First-principles data

interstitial oxygen at the asymmetric 35.4° Σ27 grain boundary (1 -4 1)/(-11 -4 5) in face-centred cubic iridium, site ranked 16 of 123 from the most stable by a learned potential, 1.06 solute atoms per nm² by DFT (r2SCAN) (remark: the solute changed the boundary's structure) -> shortest O-Ir distance 1.97 Å, Bader charge of the O solute -0.90 e, Voronoi volume of the O solute 12.7 Å³